- monoclinic zirconia (P2₁/c, No. 14), Cl_O–Hf_Zr pair, charge 0, spin 1/2, on the O site with 3 Zr at a mean 2.09 Å, about C1 symmetry, nucleus: Zr with 7 O at 2.06 to 2.29 Å, 5.58 Å from the atom with the most spin: r2SCAN on HSE06 geometries spin density integrated over the atom's Voronoi cell 0.006 electrons
- the reaction Ni(CO)4* → Ni(CO)3* + CO* on Al/Ni-terminated NiAl(110) precovered with 10.7 H per nm², 0.94 nm² cell: harmonic transition-state theory on RPBE//rev-vdW-DF2 (remark: the saddle has no imaginary mode on a rigid slab; the layer rearranges into a higher form than its reference, and a lower one may exist; any barrier to entering the layer is left out; may be too fast, as any rise to the separated fragments isn't counted) log10(reaction probability per collision from the gas) at 300 °C, site blocking by the layer ignored -15.9
- dimerized Si(100) (2×1) with a monolayer of F, one on each dimer atom, O atom (in CH2O2; bonded to H and C) of reacted HCOOH (inserted into a surface Si-Si bond), adsorbed at an areal density of 0.85/nm²: r2SCAN on r2SCAN+rVV10 geometries (remark: other products may be lower) initial-state Bader charge of O (no core hole) -1.21 e, QTAIM charge of O in the presence of the core hole, including the hole's charge -0.73 e, number of electrons gained by the adsorbate on core-hole formation from Bader analysis, which overestimates the charge transfer 0.25
- V-doped 4H-SiC (P6₃mc, 1.56% of Si sites substituted, 7.6×10²⁰ cm⁻³), periodic neutral impurity centers of C1h symmetry, pseudo-cubic site with a first shell of 4 C, pristine r2SCAN lattice vectors, non-SOC calculation: r²SCAN (remark: not checked against measurements; another form is close in energy, and other methods may prefer it) computed mean energy of the second-lowest majority-spin in-gap impurity band relative to the VBM 1.78 eV, computed second-lowest majority-spin in-gap impurity band bottom above the VBM 1.74 eV, computed top of the second-lowest in-gap impurity band (majority spin) vs. VBM 1.81 eV, occupancy of the second-lowest majority-spin band of impurity states in the forbidden gap 0.0 %, fraction of the second-lowest majority-spin impurity band in the gap localized on V 84 %, contribution from atoms neighbouring the V impurity to the second-lowest-lying majority-spin defect band in the gap 3 %
- a free-standing (-111) film of 6 cation layers cut from monoclinic (P21/c) HfO2, with 2 H2O taken up on each face, doped with 2 Y for Hf and 1 O vacancy per 44 Å² cell, dopants in the outermost cation layer: PBEsol on r2SCAN+rVV10 geometries (remark: not checked against measurements; includes a lasting rearrangement of the host; sensitive to the arrangement of H) doping-induced change in the vacuum level difference (dopant-side surface minus opposite surface) -0.38 eV
- interstitial La atom in densified a-SiO₂, EF = (E_VBM + E_CBM)/2: r2SCAN+rVV10 on r2SCAN geometries (remark: not checked against measurements; the glass is a bond-switching model) charge state with the lowest formation energy 1 e
- Au atom dissolved interstitially in amorphous WSi₂, initially placed in the largest voids and relaxed, averaged over sites: RPBE on r2SCAN geometries (remark: the same calculation in r2SCAN missed its lab check; a learned potential made the glass; other atoms move most in some hops; single hops understate the barrier to diffusion) lowest barrier for a single hop 1.12 eV, E_sol at the saddle point of the easiest hop, referenced to bulk Au 1.59 eV
- amorphous mixed oxide of indium, gallium and zinc in the atomic proportions 5:1:3, In atom (bonded to 5 O and 1 H; to 5 O without the defect; 2.07 Å from the defect) at an O vacancy holding one H (charge -1; as H on metal; the missing O was bonded to 3 In and 1 Zn; nearest metals In at 1.6 Å, In at 2.0 Å, Zn at 2.1 Å, In at 2.7 Å and In at 3.4 Å): HSE06 on r2SCAN geometries (remark: such values missed their lab check, which had only other elements; a learned potential made the glass; it may ionize in a larger cell; metals trap two of the electrons, and in HSE06 such forms are almost never as stable as charge +1) nuclear quadrupole interaction constant C_Q(¹¹⁵In) -139 MHz
- interstitially dissolved N at the Σ5 (210)[001] symmetric tilt GB of fcc Cu, 1 N/(0.14 nm² GB), tension ⊥ GB, T = 0 K, fixed lateral cell, 30-site bicrystal, min. width 3.6 Å, GB–GB distance 12 Å, ε vs. clean bicrystal length, tension > 0: GGA-PBEsol normal stress at 0% strain -7.3 GPa, normal stress at 3% strain -0.2 GPa, normal stress at 6% strain 5.7 GPa, normal stress at 9% strain 9.6 GPa, normal stress at 12% strain 12.4 GPa
- In₂O₃ (cubic, Ia-3) with a substitutional F content of 4.8×10²⁰/cm³ (1.04% of O lattice sites), periodic neutral impurities, r2SCAN lattice of the undoped host, spin-orbit coupling neglected: TASK on r2SCAN geometries (remark: the same calculation in HSE06 missed its lab check) computed change in Eg on adding as many electrons to the undoped host in jellium -0.025 eV, upward shift of the absorption onset energy (pristine host, same electron density, uniform neutralising background) 0.746 eV, optical effective mass of the undoped host with the same number of electrons added in a jellium background 0.344 m_e, unscreened plasma energy ħω_p of the undoped host at the same electron density in jellium 1.38 eV
- HfO₂/SiO₂/Si₀.₇₅Ge₀.₂₅(001) (channel strained to Si), Si vacancy (charge -1; spin moment 1 μB; 7.3 Å into the Si0.75Ge0.25 from the Si0.75Ge0.25/SiO2 interface at the channel's upper face; nearest its centre are Ge at 2.0 Å, Ge at 2.0 Å and Si at 2.0 Å) in a stack: PBEsol on HSE06 geometries (remark: atoms' shifts narrowly missed their lab check; one small model of the interface; the alloy is an ordered stand-in) change in Ge 2p binding energy on introducing the defect (initial-state model, single atom, lower in value of 2 kinds of site 2.0 Å from the defect centre) -0.62 eV, defect-induced initial-state Ge 2p binding-energy shift for one atom 2.0 Å from the defect center (higher-valued of 2 site types at that distance) -0.07 eV, change in initial-state Si 2p binding energy caused by the defect at one atom 2.0 Å from its centre 0.24 eV, change in initial-state Si 2p binding energy caused by the defect at one atom 2.2 Å from its centre -0.26 eV, change in initial-state Ge 2p binding energy caused by the defect at one atom 3.5 Å from its centre -0.02 eV, change in initial-state Ge 2p binding energy caused by the defect at one atom 3.6 Å from its centre -0.07 eV
- α-cristobalite SiO2(101) with 4.9 single silanols per nm², C atom (in C4H10GaO3; bonded to 2 H, O and C) of the adsorbed product of the step O-GaEt2* + O3 → O-GaEt(OOOEt)* (earlier: GaEt3 binds at O-H and loses Et as C2H6), coverage 0.61 per nm²: r2SCAN on r2SCAN+rVV10 geometries (remark: the product may have lower forms) initial-state Bader charge of C (no core hole) 0.47 e, QTAIM charge of C in the presence of the core hole, including the hole's charge -0.64 e, number of electrons gained by the adsorbate on core-hole formation from Bader analysis, which overestimates the charge transfer 0.07
- bare Ti(0001), ordered monolayer of the carboxylic acid C7H6O2 (R-COOH → RCOO* + ½ H2, R = phenyl), 3.37 molecules per nm², 1 per cell: optB88-vdW on rev-vdW-DF2 geometries (remark: this kind of calculation missed its lab check; r2SCAN+rVV10's magnetism here may be an artefact; such changes were mostly too negative; noisy by about 0.05 eV; a carboxylate has bent over, and binds through its carbon too; without spin, though the layer may be magnetic) work function change upon coating -1.21 eV
- HZO (Pc, No. 7), Al_Hf–Ta_Hf pair, polar orthorhombic phase, Hf and Zr in alternate (001) planes, charge -1, spin 1/2, about C1 symmetry, nucleus: Ta with 7 O at 1.97 to 2.34 Å, part of the defect and with the most spin: r2SCAN on HSE06 geometries spin density integrated over the atom's Voronoi cell 0.646 electrons
- gaseous HfH3, name: hafnium trihydride: binary-encounter-Bethe (BEB) theory on G0W0 levels//ωB97X-D3(BJ) (remark: not checked against measurements) total electron-impact ionization cross section at 50 eV 7.13 Å², total electron-impact ionization cross section at 70 eV 7.03 Å², total electron-impact ionization cross section at 100 eV 6.49 Å², total electron-impact ionization cross section at 200 eV 4.83 Å², total electron-impact ionization cross section at 500 eV 2.71 Å², total electron-impact ionization cross section at 1000 eV 1.62 Å²
- amorphous In-Ga-Zn oxide (In:Ga:Zn = 1:4:1), O atom (neighbours Ga at 1.91 Å (which has 5 O), Ga at 1.98 Å (4 O), Ga at 1.99 Å (6 O), Zn at 2.31 Å (5 O); 2.92 Å from the defect) at an O vacancy holding one H (charge 0; as H on metal; the missing O was bonded to 2 Ga; nearest metals Ga at 1.7 Å, Ga at 2.1 Å, Ga at 2.7 Å, Zn at 2.8 Å and Zn at 3.1 Å): HSE06 on r2SCAN geometries (remark: not checked against measurements; a learned potential made the glass; it may ionize in a larger cell; this form is never the stable one in HSE06) Fermi contact coupling A_iso of ¹⁷O -49.2 MHz, principal ¹⁷O HFCC (smallest in magnitude) -38.8 MHz, principal value of A(¹⁷O) with the second-largest magnitude -38.9 MHz, ¹⁷O HFC tensor principal value of greatest magnitude -69.8 MHz
- gaseous Zr(tBu)(OMe)3, name: (tert-butyl)trimethoxozirconium: ωB97M-V without VV10//ωB97X-D3(BJ) (remark: not checked against measurements) electronic contribution to the mean static polarizability 22.3 Å³
- gaseous Si(NEt2)2, name: bis(diethylamido)silicon: binary-encounter-Bethe (BEB) theory on G0W0 levels//ωB97X-D3(BJ) (remark: not checked against measurements) peak position of the electron-impact ionization cross section 71 eV
- tetragonal rutile tin dioxide, point defect Co_Sn, charge 0, spin 1/2, about D2h symmetry, nucleus: Sn with 6 O at 2.06 to 2.07 Å, 5.85 Å from the atom with the most spin, mean of 4 alike: HSE (remark: the isotropic part lacks core polarization) ¹¹⁹Sn isotropic hyperfine parameter -2.78 MHz, anisotropic part (A∥ − a)/2 of the ¹¹⁹Sn hyperfine interaction -0.09 MHz
- wurtzite gallium nitride (P6₃mc, No. 186), Mn_Ga–Sn_Ga pair, charge 0, spin 5/2, about C1 symmetry, nucleus: Mn with 4 N at 2.05 to 2.09 Å, part of the defect and with the most spin: HSE (remark: transition-metal guests' couplings missed their lab check; the orbital term is left out, and may be large) ⁵⁵Mn Fermi contact parameter -106 MHz, A_aniso(⁵⁵Mn) (A∥ = A_iso + 2A_aniso) -0.66 MHz
- amorphous mixed oxide of indium, gallium and zinc in the atomic proportions 1:2:1, Zn atom (bonded to 4 O; 3.41 Å from the defect) at an O vacancy holding one H (charge -1; as H on metal; the missing O was bonded to 2 Ga and 1 Zn; nearest metals Ga at 1.4 Å, Ga at 2.1 Å, Zn at 2.6 Å, Ga at 2.9 Å and Ga at 3.1 Å): r²SCAN (remark: not checked against measurements; a learned potential made the glass; it may ionize in a larger cell; metals trap two of the electrons, and in HSE06 such forms are almost never as stable as charge +1; without the cell's charged background, about 0.2 eV higher per unit of positive charge; with the core hole its sign may differ) initial-state contribution to the Zn 1s binding energy shift from the average over Zn atoms in the defect-free film -0.06 eV, change in the atom's initial-state Zn 1s binding energy on introducing the defect -0.02 eV
- 4H-silicon carbide (P6₃mc, No. 186), As_Si–Ge_Si pair, 4H stacking, defect charge +1, Si site with 4×C at 1.88 to 1.89 Å plus Si site with 4×C at 1.89 to 1.90 Å: r²SCAN (remark: such values missed their lab check) initial-state shift in C 1s core-electron binding energy (ΔCEBE) from its perfect-crystal value, for a single atom 1.2 Å from the defect center 1.35 eV, initial-state shift in C 1s core-electron binding energy (ΔCEBE) from its perfect-crystal value, for a single atom 2.1 Å from the defect center 0.59 eV, ΔEB(C 1s) relative to the perfect crystal (initial state, mean of 2 atoms 2.5 Å from the defect centre) 1.23 eV, ΔEB(C 1s) relative to the perfect crystal (initial state, mean of 2 atoms 3.1 Å from the defect centre) 0.45 eV, initial-state shift in C 1s core-electron binding energy (ΔCEBE) from its perfect-crystal value, for a single atom 3.3 Å from the defect center 1.19 eV, initial-state Si 2p core-level binding energy shift relative to the pristine crystal, averaged over 2 atoms at 3.5 Å from the defect center (lower value of 2 inequivalent site types at that distance) 0.28 eV
- IrSi (Pnma), I trapped at a vacancy of Si, I next to 6 Ir and 4 Si: r²SCAN I vibrational energy ħω (lowest of three modes, frozen host lattice) 21 meV, I LVM energy (middle of 3 modes, fixed host) 22 meV, energy of the highest of the three local vibrational modes of I in a frozen host lattice 24 meV
- amorphous GaZnO_x (Ga/Zn = 1/2), 11 O atoms (those within 4 Å of the defect) at an O vacancy (charge 0; the missing O was bonded to 1 Ga and 3 Zn; nearest metals Zn at 1.6 Å, Zn at 1.7 Å, Ga at 1.8 Å, Zn at 2.3 Å and Zn at 3.5 Å): r²SCAN (remark: not checked against measurements; a learned potential made the glass) initial-state ⟨EB(defect) − EB(no defect)⟩ for the O 1s level of the same atoms -0.05 eV